Simulation summary

hexagonal Zn$_2$Mo$_3$O$_8$ (space group P6$_3$mc), Mn dopant on a Zn site (Mn$_{Zn}$) (6-fold site), 1 of 4 replaced by r2SCAN0 -> net spin moment of the cell 5 μB, largest spin moment on one atom 4.415 μB
tetragonal Rb$_2$ZnGeSe$_4$ (space group I$\bar{4}$2m), P dopant on a Se site (P$_{Se}$), 1 of 16 replaced by BEEF-vdW -> net spin moment of the cell 0.998 μB, largest spin moment on one atom 0.334 μB
orthorhombic YAlO$_3$ (yttrium orthoaluminate) (space group Pnma), H dopant on an O site (H$_{O}$) (5-fold site), x_H = 8.33% by LDA -> net spin moment of the cell 0.997 μB, largest spin moment on one atom 0.141 μB
monoclinic ordered MnClBr$_{0.5}$I$_{0.5}$ (space group Cm), neutral interstitial Mn (Mn$_{i}$), 24-atom supercell by SOGGA (remark: doubtful: the moment doesn't fit the electron count, so bands are partly filled on this k-mesh) -> net spin moment of the cell 4.19 μB, largest spin moment on one atom 4.313 μB
orthorhombic calcium zirconium oxide, Si dopant on an O site (Si$_{O}$) (3-fold site), 1 of 24 replaced by r2SCAN -> net spin moment of the cell 2 μB
cubic MnAl (manganese aluminum) (space group Pm$\bar{3}$m), As dopant on an Al site (As$_{Al}$), 1 of 16 replaced by r2SCAN+rVV10 (remark: doubtful) -> net spin moment of the cell 51.33 μB
triclinic Mg$_3$Cd$_3$S$_2$Te$_4$ (space group P1), P dopant on a S site (P$_{S}$) (next to 2 Cd and 2 Mg), 1 of 6 replaced by PBEsol -> net spin moment of the cell 0.982 μB, largest spin moment on one atom 0.298 μB
orthorhombic zinc silicon nitride (space group Pna2$_1$), Ni dopant on a Si site (Ni$_{Si}$), 1 of 8 replaced by PBEsol+SOC -> net spin moment of the cell 1.999 μB, largest spin moment on one atom 1.091 μB, largest orbital moment on one atom, in size 0.049 μB